Simulation summary

According to r2SCAN+rVV10, the reaction La(OCH3)2* + CH3OH(g) → La(OCH3)3* + H* (on O) at a top La atom (originally bonded to 6 O) on unfunctionalized hexagonal La₂O₃(0001) (surface unit cell of 1.20 nm²) (remark: not checked against measurements) has a reaction energy of the ligand's uptake of -1.53 eV.
At the HSE06 on r2SCAN geometries level, an O atom (bonded to 1 In, 2 Ga and 1 Zn at 1.87 to 2.23 Å) in amorphous In-Ga-Zn oxide (In:Ga:Zn = 2:2:1) (defect-free, quenched sample 4) (remark: such values missed their lab check; a learned potential made the glass) shows a ¹⁷O quadrupole coupling C_Q (eQV_zz/h) of 3.39 MHz.